formula & symmetry & system & method & remark & result \\
\hline
monoclinic zirconium dioxide & No. 14 & interstitial H neighboring O-site Cl, charge -1, spin 1/2, on the O site with 3 Zr at a mean 2.09 Å, about C1 symmetry, nucleus: Zr with 6 O at 2.12 to 2.30 Å and 1 Cl at 2.47 Å, with the most spin & r2SCAN on HSE06 geometries & not checked against measurements & ⁹¹Zr quadrupole coupling constant CQ -24.7 MHz \\
antipolar orthorhombic (Pbca) Hf0.5Zr0.5O2 with Be on 3.12% of the cation sites and compensating vacancies on 1.56% of the O sites & - & clamped to the polar phase's (111) plane at 0% biaxial strain, in its own lowest orientation, one quasi-random Zr16Hf15BeO63 cell & r2SCAN meta-GGA & not checked against measurements & energy relative to the polar orthorhombic Pca2_1 film -1.0 meV per formula unit \\
beta-gallium(III) oxide & - & Ga-site Sn neighboring Ga-site Be, energetically preferred configuration in each charge state & DD-r2SCAN & not checked against measurements & defect relaxation volume for q = 0 -1.2 Å³; slope of the defect formation energy versus biaxial strain in the (001) plane (tensile positive) for charge state 0 18 meV/%; strain coefficient of the formation energy for uniaxial stress along [100], tension positive, charge state q = 0 -4 meV/% \\
W & Im-3m & ordered alloy with Ir on 1 of 16 W sites, neutral W15Ir cell of symmetry Pm-3m, in tension along [100], other stresses relaxed & r2SCAN meta-GGA & - & transverse strain perpendicular to the loading direction and to [010] at 15% tensile strain -4.9 % \\
Aurivillius-phase SrBi2Ta2O9 & Cmc21 & Ce on Sr's site & HSE06 hybrid DFT & less sure for a partly filled d or f shell; the host's gap is unsure; not checked against measurements & (2+/+) defect level above the top of the valence band 1.62 eV; (2+/+) defect level below the bottom of the conduction band 2.14 eV \\
dissociation of adsorbed SiH2Cl2 into adsorbed SiH2Cl and adsorbed Cl on the Si-terminated (10-12) surface of NbSi2 precovered with 9.1 Cl per nm² & - & simulation cell of 1.53 nm² in the surface plane & rev-vdW-DF2 & this method missed its lab check on clean surfaces' barriers; the surface itself rearranges; the layer rearranges into a higher form than its reference, and a lower one may exist; an adsorbed state may be short-lived; the layer has a lower arrangement that the search missed; counts from the reactant's rearranged layer; the top may be too high, as its layer is in a higher form than the reactant's; the search may have missed a lower arrangement of the layer; may include a further rebuilding of the surface; only an estimate, as no saddle converged & reverse Ea relative to isolated adsorbed products 1.65 eV \\
a-InGaZnO (In:Ga:Zn = 2:3:1) & - & O atom (bonded to 1 In and 2 Ga; 2.69 Å from the defect) at interstitial H (charge -1; as H on metal; nearest metals In at 1.9 Å, In at 1.9 Å, In at 2.8 Å, Ga at 3.0 Å and Ga at 3.1 Å) & LAK on r2SCAN geometries & such values missed their lab check; a learned potential made the glass; usually not the lowest form at this charge; includes a lasting rearrangement of the glass; the sign means little, as η is near 1 & oxygen-17 quadrupolar coupling C_Q -4.33 MHz \\
reaction Rh(hfac)(CO)2* + O* → Rh(CO)2* + CF3C(O)2CHC(CF3)O* on Rh(100) & - & hfac: hexafluoroacetylacetonate & harmonic transition-state theory on r2SCAN+rVV10//rev-vdW-DF2 & the same calculation in rev-vdW-DF2 missed its lab check on barriers; only an estimate, as no saddle converged & lg(kf/s⁻¹) at 200 °C, site-normalised, unit coverages -1.5; lg(kf/s⁻¹) at 300 °C, site-normalised, unit coverages 1.0; lg(kf/s⁻¹) at 400 °C, site-normalised, unit coverages 2.8; log10(k_rev/s⁻¹) at 300 °C, per site at unit coverages 9.3 \\
ordered Hf0.5Zr0.5O2 & No. 7 & O vacancy neighboring Hf-site W, polar orthorhombic phase, Hf and Zr in alternate (001) planes, charge +3, spin 1/2, on the O site with 2 Hf and 2 Zr at a mean 2.19 Å, about C1 symmetry, nucleus: W with 6 O at 1.81 to 2.13 Å, part of the defect and with the most spin & HSE06 hybrid DFT & transition-metal guests' couplings missed their lab check; the orbital term is left out, and may be large; the isotropic part lacks core polarization; in a test radical the isotropic part was over 25% off the all-electron value & anisotropic ¹⁸³W hyperfine coupling constant b (A∥ = a + 2b) -35.3 MHz \\
free-standing (110)-oriented anatase TiO2 film (I41/amd, 12 cation layers thick) & - & 25 Å² surface cell, 3 H2O added to each of the top and bottom faces & r2SCAN+rVV10 & not checked against measurements; some molecules are loosely bound and turn easily; sensitive to the arrangement of H; the k-mesh can miss a band edge & ionization energy of the surface with the higher vacuum level 6.18 eV; IE (lower-E_vac face) 6.12 eV; electron affinity (E_vac − EC), higher-E_vac face 3.44 eV; depth of the conduction band minimum below the lower of the two surface vacuum levels 3.38 eV; theoretical band-gap energy (counting any surface states) 2.74 eV \\
CO2 adsorbed on Al-terminated Ni2Al3(10-11) & - & - & RPBE//rev-vdW-DF2 & the same calculation in rev-vdW-DF2 missed its lab check on binding energies & harmonic Gibbs free energy of adsorption at 10 Pa and 200 °C 0.00 eV; harmonic Gibbs free energy of adsorption at 10 Pa and 300 °C 0.26 eV; harmonic Gibbs free energy of adsorption at 10 Pa and 400 °C 0.51 eV \\
interstitial H in a non-crystalline In-Al-Zn mixed oxide (In:Al:Zn = 3:1:2 by moles of metal) & - & - & HSE06 hybrid DFT & a learned potential made the glass; not checked against measurements; some of its traps are shallow in r2SCAN, and may ionise in a larger cell & between-site standard deviation of EOH − E_hydride (charge state -1, OH adjacent to two trapped electrons) 0.33 eV \\
reaction Ru(EtCp)(dmpd)* → Ru(cyclo[C(CH2CH3)CCHCHCH])(dmpd)* + H* on Ru(10-15) & - & dmpd: 2,4-dimethylpentadienyl & harmonic transition-state theory on optB88-vdW//rev-vdW-DF2 & the same calculation in rev-vdW-DF2 missed its lab check on barriers; an adsorbate's ring lies on the surface, and has nearly left its metal; the barrier may be far too high, as the path may not begin at the reactant's lowest pose; no saddle, as the path falls straight to the products & log10(k_rev/s⁻¹) at 300 °C, per site at unit coverages -3.0 \\
Co(acac)2 adsorbed on Al/Co-terminated CoAl(110) precovered with 4.4 C2H5 per nm² & - & 1.6 nm² cell, acac: acetylacetonate & optB88-vdW//rev-vdW-DF2 & the same calculation in rev-vdW-DF2 missed its lab check on clean surfaces; the program warned about an electronic state; it binds differently on the clean surface & ΔΔE_ads vs. clean surface (positive = weaker binding) 1.81 eV \\
pristine AlN(10-10) & - & ordered monolayer of the carboxylic acid C8H8O2 (R-COOH → RCOO* + H*, R = benzyl, H* on a surface anion), areal density 2.59 nm⁻², 2-molecule supercell & r2SCAN+rVV10 on rev-vdW-DF2 geometries & not checked against measurements & monolayer formation energy per molecule from the uncoated substrate and the vapor (negative values favorable) -5.34 eV \\
HF-induced splitting of SiF3-NHCH3 (SiCN model cluster) at its Si–N bond under aqueous conditions & - & 3 additional explicit H₂O, etchant at 1 mol L⁻¹, associative reaction path & ωB97M-V/SMD//B3LYP-D4 & this method missed its lab check & ΔG(TS4) relative to reactants at infinite separation, Si-N breaks, 3 H transfers, 25 °C -8.9 kJ/mol; ΔGPC relative to isolated reactants (T = 25 °C) -106.9 kJ/mol \\